First-principles data

Calculations on B1-phase GaN with Zn occupying 16.7% and Ge occupying 16.7% of cation sites (stress-free, Ga₃₂Zn₈Ge₈N₄₈ SQS supercell, one configuration) with DFT (r2SCAN) (remark: the same calculation in r2SCAN+rVV10 missed its lab check) yield an E − Ewz of 857.7 meV per formula unit.
Calculations on Zn+Ge co-substituted AlN in the zinc blende structure (cation site fractions: Zn 4.17%, Ge 4.17%) (stress-free, Al₄₄Zn₂Ge₂N₄₈ SQS supercell, one configuration) with r2SCAN+rVV10 (remark: not checked against measurements) yield an E − Ewz of 50.2 meV per formula unit.
With HSE06 on r2SCAN+rVV10 geometries, we obtain for zinc blende BeO (cell relaxed to zero stress) (remark: not checked against measurements) an E − Ewz of 15.8 meV per formula unit.
Calculations on rock-salt Zn₀.₆₇Mg₀.₃₃O with 4.17% Si substitution and 4.17% compensating cation vacancies (both per cation site) (stress-free, Zn₂₈Mg₁₆Si₂O₄₈ SQS supercell, one configuration) with DFT (r2SCAN) (remark: the same calculation in r2SCAN+rVV10 missed its lab check) yield an E − Ewz of 29.7 meV per formula unit.
Calculations on rock-salt ZnS doped with 41.7 at.% Cd (cation basis) (stress-free, Zn₂₈Cd₂₀S₄₈ SQS supercell, one configuration) with r2SCAN+rVV10 (remark: this method missed its lab check) yield an E − Ewz of 343.1 meV per formula unit.
Calculations on Be+Ge co-substituted AlN in the zinc blende structure (cation site fractions: Be 8.33%, Ge 8.33%) (stress-free, Al₄₀Be₄Ge₄N₄₈ SQS supercell, one configuration) with HSE06 on r2SCAN+rVV10 geometries (remark: not checked against measurements) yield an E − Ewz of 24.9 meV per formula unit.
Calculations on rock salt Zn0.67Mg0.33O with Sn on 4.17% of the cation sites and compensating vacancies on 4.17% of the cation sites (stress-free, one quasi-random Zn28Mg16Sn2O48 cell) with DFT (PBEsol) (remark: the same calculation in r2SCAN+rVV10 missed its lab check) yield an E − Ewz of 8.9 meV per formula unit.
With DFT (PBEsol), we obtain for (Sr, Ti) co-doped layered hexagonal AlN with 12.5% Sr and 12.5% Ti on the cation sites, layers held flat (stress-free, Al₃₆Sr₆Ti₆N₄₈ SQS supercell, one configuration) (remark: not checked against measurements) an E − Ewz of 171.4 meV per formula unit.
With DFT (PBEsol), we obtain for rock-salt ZnO with 8.33% In substitution and 4.17% compensating cation vacancies (both per cation site) (stress-free, Zn₄₂In₄O₄₈ SQS supercell, one configuration) (remark: the same calculation in r2SCAN+rVV10 missed its lab check) an E − Ewz of 145.4 meV per formula unit.
With HSE06 on r2SCAN+rVV10 geometries, we obtain for sphalerite-type AlN with 12.5% Mg occupancy of the cation sites and a compensating vacancy fraction of 4.17% on the N sites (stress-free, Al₄₂Mg₆N₄₆ SQS supercell, one configuration) (remark: not checked against measurements) an E − Ewz of 83.9 meV per formula unit.
Calculations on (Mg, Mo) co-doped layered hexagonal AlN with 6.25% Mg and 2.08% Mo on the cation sites, layers held flat (stress-free, Al₄₄Mg₃MoN₄₈ SQS supercell, one configuration) with r2SCAN+rVV10 (remark: not checked against measurements) yield an E − Ewz of 170.7 meV per formula unit.
Calculations on (Li, Ga) co-doped layered hexagonal ZnO with 16.7% Li and 16.7% Ga on the cation sites, layers held flat (stress-free, Zn₃₂Li₈Ga₈O₄₈ SQS supercell, one configuration) with DFT (PBEsol) (remark: not checked against measurements) yield an E − Ewz of 82.1 meV per formula unit.
With DFT (LDA), we obtain for (Sr, Zr) co-doped layered hexagonal GaN with 12.5% Sr and 12.5% Zr on the cation sites, layers held flat (stress-free, Ga₃₆Sr₆Zr₆N₄₈ SQS supercell, one configuration) (remark: not checked against measurements) an E − Ewz of 308.6 meV per formula unit.
Calculations on layered hexagonal (held flat) AlN with Mg on 12.5% of the cation sites and Zr on 12.5% of the cation sites, with the dopants filling adjacent basal planes in turn (unstrained Al₃₆Mg₆Zr₆N₄₈ supercell) with HSE06 on r2SCAN+rVV10 geometries (remark: not checked against measurements) yield an E − Ewz of 160.9 meV per formula unit.
With DFT (r2SCAN), we obtain for Mg+Ge co-substituted GaN in the zinc blende structure (cation site fractions: Mg 16.7%, Ge 16.7%) (stress-free, Ga₃₂Mg₈Ge₈N₄₈ SQS supercell, one configuration) (remark: not checked against measurements) an E − Ewz of 1.9 meV per formula unit.
With DFT (r2SCAN), we obtain for zinc blende AlN with Be on 16.7% of the cation sites and Sn on 16.7% of the cation sites (stress-free, one quasi-random Al32Be8Sn8N48 cell) (remark: not checked against measurements) an E − Ewz of 9.2 meV per formula unit.
Calculations on rock-salt ZnO with 4.17% Ti substitution and 4.17% compensating cation vacancies (both per cation site) (stress-free, Zn₄₄Ti₂O₄₈ SQS supercell, one configuration) with DFT (LDA) (remark: the same calculation in r2SCAN+rVV10 missed its lab check) yield an E − Ewz of 146.3 meV per formula unit.
Calculations on Be+Zr co-substituted AlN in the zinc blende structure (cation site fractions: Be 8.33%, Zr 8.33%) (stress-free, Al₄₀Be₄Zr₄N₄₈ SQS supercell, one configuration) with DFT (PBEsol) (remark: not checked against measurements) yield an E − Ewz of 42.7 meV per formula unit.
With DFT (r2SCAN), we obtain for (Sr, Ti) co-doped layered hexagonal GaN with 4.17% Sr and 4.17% Ti on the cation sites, layers held flat (stress-free, Ga₄₄Sr₂Ti₂N₄₈ SQS supercell, one configuration) (remark: not checked against measurements) an E − Ewz of 447.3 meV per formula unit.
With r2SCAN+rVV10, we obtain for zinc blende ZnO doped with 41.7% Ca on the cation sites (stress-free, Zn₂₈Ca₂₀O₄₈ SQS supercell, one configuration) (remark: not checked against measurements) an E − Ewz of 51.0 meV per formula unit.
Calculations on (In, Gd) co-doped layered hexagonal AlN with 12.5% In and 12.5% Gd on the cation sites, layers held flat (stress-free, Al₃₆In₆Gd₆N₄₈ SQS supercell, one configuration) with r2SCAN+rVV10 (remark: not checked against measurements) yield an E − Ewz of 273.6 meV per formula unit.
With DFT (PBEsol), we obtain for B1-phase GaN with Be occupying 25% and Si occupying 25% of cation sites (stress-free, Ga₂₄Be₁₂Si₁₂N₄₈ SQS supercell, one configuration) (remark: the same calculation in r2SCAN+rVV10 missed its lab check) an E − Ewz of 777.7 meV per formula unit.
Calculations on GaN in the zinc blende structure with P on 2.08% of anion sites (unstrained Ga₄₈PN₄₇ supercell) with DFT (LDA) (remark: not checked against measurements) yield an E − Ewz of 8.5 meV per formula unit.
With DFT (r2SCAN), we obtain for layered hexagonal phase of BeO with a zinc cation fraction of 16.7%, constrained to stay flat (stress-free, Be₄₀Zn₈O₄₈ SQS supercell, one configuration) (remark: not checked against measurements) an E − Ewz of 243.3 meV per formula unit.